Computed values

rhombohedral Li$_4$AlH$_3$O$_2$ (space group R$\bar{3}$m) was studied in r²SCAN+D4, where its ΔH$_f$ equals -1.48 eV per atom.

cubic LiPd$_2$Sn (space group Fm$\bar{3}$m) was studied in DFT-r2SCAN, where its density ρ equals 8.98 g/cm³, its energy relative to the most stable decomposition products equals -62 meV per atom and its density of states at the Fermi energy equals 0.37 per eV per atom.